Calculated properties

We ran BEEF-vdW, on RPBE's structures on the (011) surface of Mn3Fe in P1 (slab: large) (remark: relaxed again to a volume 10% smaller than its try's) and found that its adsorption energy ΔE_N calculated with the BEEF-vdW functional is -1.44 eV.
When the (121) surface of tetragonal MnAu₄ in I4/m is calculated with BEEF-vdW, on RPBE's structures, the adsorption energy ΔE_N calculated with the BEEF-vdW functional is 2.03 eV.
When the (101̄7) surface of rhombohedral Fe₄CoAl₂ in R3̄m (slab: large) is calculated with BEEF-vdW, on RPBE's structures, the adsorption energy ΔE_N calculated with the BEEF-vdW functional is -0.95 eV.
We ran BEEF-vdW, on RPBE's structures on the (112) surface of tetragonal TiMnPt₂ in I4/mmm (slab: large) and found that its adsorption energy ΔE_N calculated with the BEEF-vdW functional is -0.49 eV, its adsorption energy ΔE_O calculated with the BEEF-vdW functional is -1.24 eV and its BEEF-vdW adsorption energy of N relative to that of O is 0.75 eV.